Simulation summary

Crystal	Case	Method	Remark	Result
HCOOH adsorbed on Ru(0001) precovered with 4.9 C2H5 per nm²	1.02 nm² cell	rev-vdW-DF2	this method missed its lab check on clean surfaces; the layer has a lower arrangement that the search missed; the search may have missed a lower arrangement of the layer	adsorption energy (negative if bound) -0.69 eV; change in adsorption energy from the clean surface (positive if weaker) 0.15 eV
HCOOH adsorbed on Mo(110) precovered with 5.3 I per nm²	1.12 nm² cell	RPBE//rev-vdW-DF2	the same calculation in rev-vdW-DF2 missed its lab check on clean surfaces	adsorption energy (negative if bound) 0.47 eV; change in adsorption energy from the clean surface (positive if weaker) 1.14 eV
adsorbed SiH₃N(CH₃)₂ on the silicon-terminated (111) surface of C54-phase TiSi₂ already bearing 5.9 iodine adatoms per square nanometer	A = 1.36 nm²	rev-vdW-DF2	this method missed its lab check on clean surfaces; an adsorbed state may be short-lived; the layer has a lower arrangement that the search missed	adsorption energy (negative if bound) -0.49 eV
W(NtBu)2(NMe2)2 adsorbed on bare In0.5Ga0.5As(110)	molecular adsorption, coverage 0.51 nm⁻²	HSE06-D3//r²SCAN+rVV10	the same calculation in r2SCAN+rVV10 missed its lab check; the alloy is an ordered stand-in	adsorption energy (negative if bound) -1.74 eV
Ta(NtBu)(NEt2)3 adsorbed on fluorinated rutile SnO2(110), with 4.7 terminal F and 4.7 bridging F per nm²	coverage 0.58 per nm², intact	RPBE-D3//r²SCAN+rVV10	not checked against measurements; the gap nearly closes, so it's sensitive to the cell and method; depends on the slab's thickness	adsorption energy (negative if bound) -2.67 eV
CH3 adsorbed on Si-terminated CoSi2(111) precovered with 5.4 CH3 per nm²	A = 1.12 nm²	optB88-vdW//rev-vdW-DF2	the same calculation in rev-vdW-DF2 missed its lab check on clean surfaces; the surface itself rearranges; the layer rearranges into a lower form than its reference	adsorption energy (negative if bound) -2.65 eV; change in adsorption energy from the clean surface (positive if weaker) -0.33 eV
AlCl₃/Al₃Ti(110) (Al termination, N(CH₃)₂ precoverage 3.6 nm⁻²)	A = 1.4 nm²	rev-vdW-DF2	this method missed its lab check on clean surfaces	adsorption energy (negative if bound) -1.73 eV; change in adsorption energy from the clean surface (positive if weaker) 0.34 eV
atomic Cl on RuSi(110) (CsCl structure, Ru/Si termination) precovered with 12.3 F nm⁻²	A = 0.97 nm²	RPBE//rev-vdW-DF2	the same calculation in rev-vdW-DF2 missed its lab check on clean surfaces; the surface itself rearranges; the layer rearranges into a lower form than its reference; the layer has a lower arrangement that the search missed; may include a further rebuilding of the surface	adsorption energy (negative if bound) -2.19 eV
SiH3N(CH3)2 adsorbed on Si-terminated MnP-type RhSi(011) (axes b < a < c) precovered with 3.8 N(CH3)2 per nm²	A = 1.58 nm²	r²SCAN+rVV10//rev-vdW-DF2	the same calculation in rev-vdW-DF2 missed its lab check on clean surfaces; an adsorbed state may be short-lived; it may split as it lands	adsorption energy (negative if bound) -0.41 eV
RuO4 adsorbed on fluorinated bixbyite In2O3(111), with 3.4 bridging F per nm²	coverage 0.56 per nm², intact	rev-vdW-DF2//r²SCAN+rVV10	not checked against measurements	adsorption energy (negative if bound) -0.65 eV
AlCl3 adsorbed on Al-terminated γ-TiAl(110) precovered with 4.4 N(CH3)2 per nm²	A = 1.37 nm²	RPBE//rev-vdW-DF2	the same calculation in rev-vdW-DF2 missed its lab check on clean surfaces; the surface itself rearranges; the layer rearranges into a higher form than its reference, and a lower one may exist	adsorption energy (negative if bound) 0.53 eV
Al(C2H5)F2 adsorbed on Al/Ru-terminated RuAl(110)	-	rev-vdW-DF2	this method missed its lab check	adsorption energy (negative if bound) -1.84 eV; formation energy (against Al(s), CH4(g), HF(g) and H2(g)) -3.10 eV
AlI3 adsorbed on Al/Ir-terminated IrAl(110) precovered with 3.9 Al per nm²	1.02 nm² cell	rev-vdW-DF2	this method missed its lab check on clean surfaces; it may split as it lands	adsorption energy (negative if bound) -2.43 eV; change in adsorption energy from the clean surface (positive if weaker) 0.82 eV
ZnEt2 adsorbed on GaN(0001), with three F for every four top Ga atoms	coverage 0.95 per nm², intact	ωB97M-V//r²SCAN+rVV10	not checked against measurements; the slab has an unscreened polarization field; at best metastable, as a reacted form is lower in r2SCAN+rVV10; a bond of the surface opens	adsorption energy (negative if bound) -2.34 eV
cyclo[CH2CH2CH2CH2CH2CH2CH2CH2] adsorbed on Rh(100)	-	optB88-vdW//rev-vdW-DF2	the same calculation in rev-vdW-DF2 missed its lab check	adsorption energy (negative if bound) -0.99 eV; formation energy (against CH4(g) and H2(g)) 4.47 eV
EtSH adsorbed on bare Si(111), with adatoms and rest atoms (2×2)	coverage 0.65 per nm², intact	HSE06-D3//r²SCAN+rVV10	the same calculation in r2SCAN+rVV10 missed its lab check; at best metastable, as a reacted form is lower in r2SCAN+rVV10	adsorption energy (negative if bound) -0.92 eV